{"formula": "gaseous SnMe(OH)2", "case": "name: dihydroxo(methyl)tin", "xc": "binary-encounter-Bethe (BEB) theory on Hartree-Fock orbitals with an ωB97M-V threshold", "remark": "not checked against measurements", "kiz (Maxwellian, Te = 2 eV) [m³/s]": 3e-16, "kiz (Maxwellian, Te = 3 eV) [m³/s]": 2.1e-15, "kiz (Maxwellian, Te = 5 eV) [m³/s]": 1.3e-14, "kiz (Maxwellian, Te = 10 eV) [m³/s]": 6.6e-14}
{"formula": "gaseous SeH(SH)", "case": "name: hydrido(sulfanyl)selenium", "xc": "binary-encounter-Bethe (BEB) theory on Hartree-Fock orbitals with an ωB97M-V threshold", "remark": "not checked against measurements", "kiz (Maxwellian, Te = 2 eV) [m³/s]": 3.8e-16, "kiz (Maxwellian, Te = 3 eV) [m³/s]": 2.8e-15, "kiz (Maxwellian, Te = 5 eV) [m³/s]": 1.6e-14, "kiz (Maxwellian, Te = 10 eV) [m³/s]": 7.2e-14}
{"formula": "gaseous Mo(NtBu)Br", "case": "name: bromo(tert-butylimido)molybdenum", "xc": "binary-encounter-Bethe (BEB) theory on Hartree-Fock orbitals with an ωB97M-V threshold", "remark": "not checked against measurements; Hartree-Fock's electronic state may differ from DFT's", "kiz (Maxwellian, Te = 2 eV) [m³/s]": 7e-16, "kiz (Maxwellian, Te = 3 eV) [m³/s]": 5e-15, "kiz (Maxwellian, Te = 5 eV) [m³/s]": 3e-14, "kiz (Maxwellian, Te = 10 eV) [m³/s]": 1.5e-13}
{"formula": "gaseous LaCl3(OMe2)", "case": "name: trichloro(dimethyl ether)lanthanum", "xc": "binary-encounter-Bethe (BEB) theory on Hartree-Fock orbitals with an ωB97M-V threshold", "remark": "not checked against measurements; Hartree-Fock's electronic state may differ from DFT's", "kiz (Maxwellian, Te = 2 eV) [m³/s]": 4.6e-16, "kiz (Maxwellian, Te = 3 eV) [m³/s]": 4.2e-15, "kiz (Maxwellian, Te = 5 eV) [m³/s]": 2.8e-14, "kiz (Maxwellian, Te = 10 eV) [m³/s]": 1.5e-13}
{"formula": "gaseous BeMe2", "case": "name: dimethylberyllium", "xc": "binary-encounter-Bethe (BEB) theory on Hartree-Fock orbitals with an ωB97M-V threshold", "remark": "not checked against measurements", "kiz (Maxwellian, Te = 2 eV) [m³/s]": 1.5e-16, "kiz (Maxwellian, Te = 3 eV) [m³/s]": 1.4e-15, "kiz (Maxwellian, Te = 5 eV) [m³/s]": 1e-14, "kiz (Maxwellian, Te = 10 eV) [m³/s]": 5.6e-14}
{"formula": "gaseous Co(CO)(NO)(SMe2)", "case": "name: carbonyl(dimethyl sulfide)(nitrosyl)cobalt", "xc": "binary-encounter-Bethe (BEB) theory on Hartree-Fock orbitals with an ωB97M-V threshold", "remark": "not checked against measurements; its ionization threshold is unsure; Hartree-Fock's electronic state may differ from DFT's; spin-contaminated", "kiz (Maxwellian, Te = 2 eV) [m³/s]": 5.4e-16, "kiz (Maxwellian, Te = 3 eV) [m³/s]": 3.1e-15, "kiz (Maxwellian, Te = 5 eV) [m³/s]": 1.8e-14, "kiz (Maxwellian, Te = 10 eV) [m³/s]": 9.5e-14}
{"formula": "gaseous SH(OEt)", "case": "name: ethoxohydridosulfur", "xc": "binary-encounter-Bethe (BEB) theory on Hartree-Fock orbitals with an ωB97M-V threshold", "remark": "not checked against measurements", "kiz (Maxwellian, Te = 2 eV) [m³/s]": 2.5e-16, "kiz (Maxwellian, Te = 3 eV) [m³/s]": 2e-15, "kiz (Maxwellian, Te = 5 eV) [m³/s]": 1.3e-14, "kiz (Maxwellian, Te = 10 eV) [m³/s]": 6.8e-14}
{"formula": "gaseous MoO2Cl2(NMe3)", "case": "name: dichlorodioxo(trimethylamine)molybdenum", "xc": "binary-encounter-Bethe (BEB) theory on Hartree-Fock orbitals with an ωB97M-V threshold", "remark": "not checked against measurements; Hartree-Fock's electronic state may differ from DFT's", "kiz (Maxwellian, Te = 2 eV) [m³/s]": 2.4e-16, "kiz (Maxwellian, Te = 3 eV) [m³/s]": 2.6e-15, "kiz (Maxwellian, Te = 5 eV) [m³/s]": 2.1e-14, "kiz (Maxwellian, Te = 10 eV) [m³/s]": 1.3e-13}
{"formula": "gaseous Ni(N2)", "case": "name: (dinitrogen)nickel", "xc": "binary-encounter-Bethe (BEB) theory on Hartree-Fock orbitals with an ωB97M-V threshold", "remark": "not checked against measurements; its ionization threshold is unsure; Hartree-Fock's electronic state may differ from DFT's", "kiz (Maxwellian, Te = 2 eV) [m³/s]": 6e-16, "kiz (Maxwellian, Te = 3 eV) [m³/s]": 2.7e-15, "kiz (Maxwellian, Te = 5 eV) [m³/s]": 1.1e-14, "kiz (Maxwellian, Te = 10 eV) [m³/s]": 4.2e-14}
{"formula": "gaseous SiMe3(CH2Ph)", "case": "name: (benzyl)trimethylsilane", "xc": "binary-encounter-Bethe (BEB) theory on Hartree-Fock orbitals with an ωB97M-V threshold", "remark": "not checked against measurements", "kiz (Maxwellian, Te = 2 eV) [m³/s]": 8.2e-16, "kiz (Maxwellian, Te = 3 eV) [m³/s]": 5.8e-15, "kiz (Maxwellian, Te = 5 eV) [m³/s]": 3.6e-14, "kiz (Maxwellian, Te = 10 eV) [m³/s]": 1.8e-13}
{"formula": "gaseous RuCl(NH2)", "case": "name: amidochlororuthenium", "xc": "binary-encounter-Bethe (BEB) theory on Hartree-Fock orbitals with an ωB97M-V threshold", "remark": "not checked against measurements; its ionization threshold is unsure; Hartree-Fock's electronic state may differ from DFT's", "kiz (Maxwellian, Te = 2 eV) [m³/s]": 3.7e-16, "kiz (Maxwellian, Te = 3 eV) [m³/s]": 2.7e-15, "kiz (Maxwellian, Te = 5 eV) [m³/s]": 1.6e-14, "kiz (Maxwellian, Te = 10 eV) [m³/s]": 8e-14}
{"formula": "gaseous Re(OH)3", "case": "name: trihydroxorhenium", "xc": "binary-encounter-Bethe (BEB) theory on Hartree-Fock orbitals with an ωB97M-V threshold", "remark": "not checked against measurements; Hartree-Fock's electronic state may differ from DFT's", "kiz (Maxwellian, Te = 2 eV) [m³/s]": 3.7e-16, "kiz (Maxwellian, Te = 3 eV) [m³/s]": 2.4e-15, "kiz (Maxwellian, Te = 5 eV) [m³/s]": 1.3e-14, "kiz (Maxwellian, Te = 10 eV) [m³/s]": 6.6e-14}
{"formula": "gaseous SbI3", "case": "name: antimony triiodide", "xc": "binary-encounter-Bethe (BEB) theory on Hartree-Fock orbitals with an ωB97M-V threshold", "remark": "not checked against measurements", "kiz (Maxwellian, Te = 2 eV) [m³/s]": 1.1e-15, "kiz (Maxwellian, Te = 3 eV) [m³/s]": 7.8e-15, "kiz (Maxwellian, Te = 5 eV) [m³/s]": 4.3e-14, "kiz (Maxwellian, Te = 10 eV) [m³/s]": 1.8e-13}
{"formula": "gaseous MoO(NMe2)2", "case": "name: bis(dimethylamido)oxomolybdenum", "xc": "binary-encounter-Bethe (BEB) theory on Hartree-Fock orbitals with an ωB97M-V threshold", "remark": "not checked against measurements; Hartree-Fock's electronic state may differ from DFT's", "kiz (Maxwellian, Te = 2 eV) [m³/s]": 1.4e-15, "kiz (Maxwellian, Te = 3 eV) [m³/s]": 6.9e-15, "kiz (Maxwellian, Te = 5 eV) [m³/s]": 3.3e-14, "kiz (Maxwellian, Te = 10 eV) [m³/s]": 1.5e-13}
{"formula": "gaseous ZrCl4(OH2)", "case": "name: aquatetrachlorozirconium", "xc": "binary-encounter-Bethe (BEB) theory on Hartree-Fock orbitals with an ωB97M-V threshold", "remark": "not checked against measurements; Hartree-Fock's electronic state may differ from DFT's", "kiz (Maxwellian, Te = 2 eV) [m³/s]": 2.6e-16, "kiz (Maxwellian, Te = 3 eV) [m³/s]": 2.7e-15, "kiz (Maxwellian, Te = 5 eV) [m³/s]": 2.1e-14, "kiz (Maxwellian, Te = 10 eV) [m³/s]": 1.2e-13}
{"formula": "gaseous InHF", "case": "name: fluorohydridoindium", "xc": "binary-encounter-Bethe (BEB) theory on Hartree-Fock orbitals with an ωB97M-V threshold", "remark": "not checked against measurements", "kiz (Maxwellian, Te = 2 eV) [m³/s]": 1.9e-16, "kiz (Maxwellian, Te = 3 eV) [m³/s]": 1.3e-15, "kiz (Maxwellian, Te = 5 eV) [m³/s]": 7.2e-15, "kiz (Maxwellian, Te = 10 eV) [m³/s]": 3.5e-14}